DFT results

At the HISS+SOC level, a (10-10)-oriented surface of tantalum silver sulfide TaAgS2 [P6_3/mmc, hexagonal] (film thickness 8.5 Å) (remark: doubtful) shows a WF of 4.4 eV.